First-principles data

DFT (r2SCAN) predicts that RbSO₂F [Cm] has a formation energy of -1.9 eV/atom.
hybrid DFT (HSE06) predicts that Bi<sub>2</sub>CdTiO<sub>6</sub> [R3, no. 146] has a formation energy of -1.7 eV/atom.
DFT-PBEsol gives YThB<sub>4</sub>C<sub>2</sub> [Pmm2, no. 25] a formation energy of -0.5 eV/atom.
DFT (r2SCAN) predicts that CaAlSnN<sub>3</sub> [R3m, no. 160] has a formation energy of -0.8 eV/atom.
DFT-PBE gives Fe<sub>2</sub>Be<sub>3</sub>Zn [R-3m, no. 166] a formation energy of -0.1 eV/atom.
r2SCAN+rVV10 predicts that molybdomenite (PbSeO<sub>3</sub>) has a formation energy of -1.2 eV/atom. When PbSeO3 (P21/m) is measured, the formation enthalpy is -532.08 kJ/mol (single crystal, 298 K, solution calorimetry).
DFT-PBE predicts that CaPt<sub>3</sub>Si<sub>2</sub> [P6/mmm, no. 191] has a formation energy of -0.8 eV/atom.
DFT-PBEsol predicts that KLa<sub>2</sub>CuTeS<sub>3</sub> [Cmcm, no. 63] has a formation energy of -1.6 eV/atom.
DFT (r2SCAN) gives Zn<sub>4</sub>TeCl<sub>6</sub> [F-43m, no. 216] a formation energy of -1.2 eV/atom.
DFT (r2SCAN) predicts that MgNiPb [Pnma, no. 62] has a formation energy of -0.1 eV/atom.
DFT (r2SCAN) predicts that K<sub>2</sub>NbVO<sub>6</sub> [Imm2, no. 44] has a formation energy of -2.6 eV/atom.
DFT (r2SCAN) predicts that V<sub>2</sub>O<sub>5</sub> [P1, no. 1] (no spin) has a formation energy of -2.4 eV/atom. When V2O5 (Pmmn) is measured, the formation enthalpy is -373 kcal/mol (298 K).
DFT (r2SCAN) predicts that Sr<sub>3</sub>Pd<sub>2</sub>Bi<sub>2</sub>S [R-3m, no. 166] has a formation energy of -1.2 eV/atom.
DFT (r2SCAN) predicts that BeTiF<sub>6</sub> [Fm-3m, no. 225] has a formation energy of -3.5 eV/atom.
DFT (r2SCAN) predicts that Li<sub>2</sub>MgCl<sub>4</sub> [Imma, no. 74] has a formation energy of -2.1 eV/atom.
DFT-PBE gives PtCdSn [F-43m, no. 216] a formation energy of -0.4 eV/atom.